Simulation summary

Q: What does r2SCAN meta-GGA give for a (221) slab of L12 VPt$_{3}$?
A: The work function φ is 4.86 eV.

Task: estimate the r2SCAN meta-GGA result for a (011) slab of YFe$_{6}$Ga$_{6}$ (Immm, #71).
Answer: work function φ 4.23 eV